Computed values

HSE06 + SOC gives an AlxGa1−xN (x = 0.625)/InxAl1−xN (x = 0.125) heterostructure, coherently strained to (0001)-oriented AlN a conduction band discontinuity ΔE_c (positive if higher in In0.125Al0.875N) of -0.179 eV, a theoretical band gap E_g of Al0.625Ga0.375N of 4.692 eV and a theoretical band gap E_g of In0.125Al0.875N of 4.462 eV.

r2SCAN+rVV10 predicts that triclinic HfZrO4(001) [baddeleyite (001)] on GeSe(001) has an interface separation energy of 0.48 J/m², a closest atomic contact across the interface of 1.98 Å and an interface dipole potential of -0.01 eV.

DFT (r2SCAN) predicts that a crystalline AlW gate electrode on ZrO2, interfacial oxygen 7 nm⁻² (remark: a learned potential made the glass; this method failed its lab check) has an effective gate work function φ_m,eff of 3.991 eV.

r2SCAN+rVV10 predicts that YAg(110) on TiO2(101) (I4_1/amd) (remark: this method failed a lab check: work of separation) has an interface separation energy of 2.47 J/m².

r2SCAN+rVV10 with HSE06 band edges gives tetragonal BaTiO3(100) contacted by HfH2(101) (remark: this method failed a lab check: a barrier's change between two metals on one substrate) an n-type SBH of 0.03 eV and a p-type SBH of 3.26 eV.

DFT (r2SCAN) predicts that TiH2/diamond(100) has an energy per unit interface area of 3.05 J/m².

r2SCAN+rVV10 with HSE06 band edges gives DyCl3(001) on a hexagonal GaN(10-10) substrate (remark: 4f levels left out) a valence band discontinuity ΔE_v (positive if higher in DyCl3) of -0.35 eV and a conduction band discontinuity ΔE_c (positive if higher in DyCl3) of 1.23 eV.

DFT (r2SCAN) predicts that a largely disordered Zn3Ti gate electrode on HfSiO4, interfacial oxygen 2 nm⁻² (remark: a learned potential made the glass; this method failed its lab check) has an effective gate work function φ_m,eff of 4.223 eV.

r2SCAN+rVV10 gives Sr(10-11) on Si3Ge(210) [diamond structure (310)] a closest atomic contact across the interface of 2.92 Å and an interface dipole potential of -2.24 eV.

r2SCAN+rVV10 predicts that ScAs(100) on TiS3(001) has a closest atomic contact across the interface of 3.11 Å and an interface dipole potential of -0.61 eV.

r2SCAN+rVV10 predicts that MgF2(101) on Fe(110) (remark: this method missed its lab check) has a film electronic permittivity (out-of-plane) of 1.98.

r2SCAN+rVV10 gives HfN(100) on Dy2O2Te(103) (remark: this method failed a lab check: work of separation) an interface separation energy of 1.36 J/m².